{"compound": "Pd3AuP8", "space_group": "#148", "system": "Vac_Pd⁰, supercell size: 24 atoms", "method": "DFT-HSE06", "electronic DOS in a window of about ±0.4 eV centered on the Fermi energy [states/eV per atom]": 0.272}
{"compound": "Y2Ir3AuSi4", "space_group": "#21", "system": "Ge_Si (site 2 of 3), sublattice concentration 1/12", "method": "DFT-PBEsol", "electronic DOS in a window of about ±0.4 eV centered on the Fermi energy [states/eV per atom]": 0.524}
{"compound": "Nb2MoRu", "space_group": "#225", "system": "Pb_Mo, sublattice concentration 1/8", "method": "DFT-r2SCAN", "electronic DOS in a window of about ±0.4 eV centered on the Fermi energy [states/eV per atom]": 0.575}
{"compound": "MnIr8", "space_group": "#139", "system": "Vac_Ir⁰ (next to 11 Ir and 1 Mn), supercell size: 27 atoms", "method": "mBEEF", "electronic DOS in a window of about ±0.4 eV centered on the Fermi energy [states/eV per atom]": 0.968, "spin polarisation near the Fermi level [%]": 0.94, "largest single-site spin moment (m_max) [μB]": 3.349}
{"compound": "MgRh4Zn2In", "space_group": "#123", "system": "Au_Mg, sublattice concentration 1/4", "method": "rMS-RPBEl", "electronic DOS in a window of about ±0.4 eV centered on the Fermi energy [states/eV per atom]": 0.509}
{"compound": "HfRuPdGa", "space_group": "I-4m2", "system": "neutral Ga-on-Pd antisite, 32-atom cell", "method": "N12", "electronic DOS in a window of about ±0.4 eV centered on the Fermi energy [states/eV per atom]": 0.442}
{"compound": "Mg13Ag2", "space_group": "#2", "system": "Au_Ag, sublattice concentration 1/6", "method": "DFT-HSE06", "electronic DOS in a window of about ±0.4 eV centered on the Fermi energy [states/eV per atom]": 0.301}
{"compound": "AgPt3AlGa", "space_group": "Pmc21", "method": "DFT-HSE06", "electronic DOS in a window of about ±0.4 eV centered on the Fermi energy [states/eV per atom]": 0.256}
{"compound": "Ba6MgPbO2", "space_group": "#225", "method": "DFT-r2SCAN", "electronic DOS in a window of about ±0.4 eV centered on the Fermi energy [states/eV per atom]": 0.662, "Hill-averaged shear modulus G_H [GPa]": 15.51, "E_VRH [GPa]": 40.24, "VRH Poisson's ratio": 0.297, "longitudinal sound speed in the polycrystalline material [km s⁻¹]": 3.177, "isotropic aggregate V_S [km s⁻¹]": 1.707}
{"compound": "Hf5AgSn3", "space_group": "#193", "system": "Ti_Hf (7-fold site), sublattice concentration 1/20", "method": "DFT-PBEsol", "electronic DOS in a window of about ±0.4 eV centered on the Fermi energy [states/eV per atom]": 0.696}
{"compound": "SrCaGaSi", "space_group": "#38", "system": "Sc_Ca, sublattice concentration 1/7", "method": "DFT-PBEsol", "remark": "doubtful: it relaxed to a cell whose proportions differ from the given one's by over 8%", "electronic DOS in a window of about ±0.4 eV centered on the Fermi energy [states/eV per atom]": 0.448}
{"compound": "SrAgCu", "space_group": "#119", "method": "DFT-r2SCAN", "electronic DOS in a window of about ±0.4 eV centered on the Fermi energy [states/eV per atom]": 0.402}
{"compound": "cubic TiAl3", "system": "Re_Al, sublattice concentration 1/24", "method": "DFT-PBEsol", "electronic DOS in a window of about ±0.4 eV centered on the Fermi energy [states/eV per atom]": 0.491}
{"compound": "ordered Ta0.4375Nb0.5625", "space_group": "#221", "system": "Vac_Nb⁰ (next to 1 Nb and 7 Ta), supercell size: 32 atoms", "method": "DFT-r2SCAN", "electronic DOS in a window of about ±0.4 eV centered on the Fermi energy [states/eV per atom]": 1.241}
{"compound": "MoP", "space_group": "P3m1", "system": "Ca substituting for Mo, 1 in 18", "method": "r2SCAN+SOC", "electronic DOS in a window of about ±0.4 eV centered on the Fermi energy [states/eV per atom]": 0.396}
{"compound": "Zr3As2", "space_group": "#62", "method": "TASK", "electronic DOS in a window of about ±0.4 eV centered on the Fermi energy [states/eV per atom]": 0.462}
{"compound": "TaMo2CrN2", "space_group": "#99", "method": "DFT-r2SCAN", "remark": "doubtful", "electronic DOS in a window of about ±0.4 eV centered on the Fermi energy [states/eV per atom]": 0.372, "spin polarisation near the Fermi level [%]": 17.17, "largest single-site spin moment (m_max) [μB]": 2.478}
{"compound": "ordered Mg0.5Zn0.5Zr2", "space_group": "#123", "system": "Hf_Zr (next to 4 Mg and 8 Zr), sublattice concentration 1/16", "method": "OFR2", "electronic DOS in a window of about ±0.4 eV centered on the Fermi energy [states/eV per atom]": 0.956}
{"compound": "TiNbAl2", "space_group": "I-4m2", "system": "Si substituting for Al (site 1 of 2), 1 in 18", "method": "BEEF-vdW", "electronic DOS in a window of about ±0.4 eV centered on the Fermi energy [states/eV per atom]": 0.676}
{"compound": "Zr2PtNi2", "space_group": "#127", "method": "DFT-r2SCAN", "electronic DOS in a window of about ±0.4 eV centered on the Fermi energy [states/eV per atom]": 0.639}
{"compound": "V2CuAl", "space_group": "#123", "system": "Cu_V⁰, supercell size: 32 atoms", "method": "HSEsol", "electronic DOS in a window of about ±0.4 eV centered on the Fermi energy [states/eV per atom]": 0.541}
{"compound": "PtCoO2", "space_group": "#166", "system": "W_Pt, sublattice concentration 1/7", "method": "DFT-HSE06", "electronic DOS in a window of about ±0.4 eV centered on the Fermi energy [states/eV per atom]": 0.095, "spin polarisation near the Fermi level [%]": -0.24, "total spin moment m_s of the cell [μB]": 2.963}
{"compound": "BaSr2Mg", "space_group": "C2/m", "system": "Cd substituting for Mg, 1 in 8", "method": "WC", "electronic DOS in a window of about ±0.4 eV centered on the Fermi energy [states/eV per atom]": 1.006}
{"compound": "TiCuSn4", "space_group": "#124", "system": "W_Ti, sublattice concentration 1/4", "method": "DFT-HSE06", "electronic DOS in a window of about ±0.4 eV centered on the Fermi energy [states/eV per atom]": 0.434}